MgZnO2 (Pmc21) with Ce on 6.25% of the Zn sites (1.3×10²¹ cm⁻³), ordered alloy, periodic array of neutral dopants, at the undoped r2SCAN lattice, no spin-orbit coupling by r2SCAN (remark: not checked against measurements; dopant states pin the Fermi level, so the carrier count is an estimate) => total magnetic moment per dopant 1.01 Bohr magnetons, magnetisation projected onto the Ce atom 0.89 Bohr magnetons, magnetic moment on the ligands of Ce -0.03 Bohr magnetons
elementary step CpAl(CH3CH(CH2)CH3)2* → CpAl(CH3CH(CH2)CH3)* + CH3CH(CH2)CH3* over IrAl(110) with mixed Al/Ir termination by optB88-vdW//rev-vdW-DF2 (remark: the same calculation in rev-vdW-DF2 missed its lab check; an adsorbate's ring lies on the surface, and has nearly left its metal) => activation energy from the adsorbed reactant 0.50 eV